According to optB88-vdW, orthorhombic TiNbNi [Ima2, orthorhombic] has an average DOS within approximately ±0.2 eV of the Fermi level of 1.083 states/eV per atom.
At the r2SCAN level, the (110) face of tetragonal Zr4NO [I4_1md, tetragonal] (5.4 Å film) shows an average DOS within approximately ±0.2 eV of the Fermi level of 1.240 states/eV per atom.
According to PBEsol, the (100) surface of Co2Pd2Ni3 [Imm2] (6.4 Å film) has an average DOS within approximately ±0.2 eV of the Fermi level of 1.335 states/eV per atom, a spin polarisation in the vicinity of the Fermi level of -72.61 % and a maximum spin magnetic moment on a single atom of 2.065 μB.
According to PBEsol, hexagonal TaNiCu [P-6m2, hexagonal] has an average DOS within approximately ±0.2 eV of the Fermi level of 0.675 states/eV per atom, a ⟨v_F⟩ of 4.550 10⁵ m/s, a shear modulus (VRH average) of 79.62 GPa, an aggregate Young's modulus Y (VRH) of 212.6 GPa, an elastic modulus C11 of 347.7 GPa and an elastic modulus C12 of 181.0 GPa.
At the r²SCAN+SOC level, the (010) face of monoclinic PtAuAg2 [C2/m, monoclinic] (8.5 Å film) (remark: doubtful) shows an average DOS within approximately ±0.2 eV of the Fermi level of 0.391 states/eV per atom.
According to LDA, a (001)-oriented film of Ca3InGa (about 8 Å thick ({110} on the underlying tetragonal axes), with Ba for the outermost Ca) has an average DOS within approximately ±0.2 eV of the Fermi level of 0.812 states/eV per atom.
According to MS1, trigonal Pd2Ag7 [P-31m, trigonal] (remark: doubtful) has an average DOS within approximately ±0.2 eV of the Fermi level of 0.346 states/eV per atom.
According to SOGGA, the (110) face of Heusler NbCo2Al [Fm-3m, cubic] (4.2 Å film) has an average DOS within approximately ±0.2 eV of the Fermi level of 1.189 states/eV per atom and a maximum spin magnetic moment on a single atom of 0.000 μB.
At the rev-vdW-DF2 level, the (001) face of tetragonal HfTi4N4 [I4/m, tetragonal] (8.4 Å film) shows an average DOS within approximately ±0.2 eV of the Fermi level of 0.467 states/eV per atom.
According to optB88-vdW, hexagonal PtPd3 [P-6m2, hexagonal] has an average DOS within approximately ±0.2 eV of the Fermi level of 2.034 states/eV per atom and a ⟨v_F⟩ of 2.557 10⁵ m/s.
According to optB88-vdW, the (0001) surface of FeCo4 [R-3m] (4.0 Å film) has an average DOS within approximately ±0.2 eV of the Fermi level of 1.397 states/eV per atom, a spin polarisation in the vicinity of the Fermi level of -77.72 % and a maximum spin magnetic moment on a single atom of 2.726 μB.
According to HSE06, tetragonal LaPtAuGa2 [P4/nmm, tetragonal] (remark: doubtful) has an average DOS within approximately ±0.2 eV of the Fermi level of 0.424 states/eV per atom.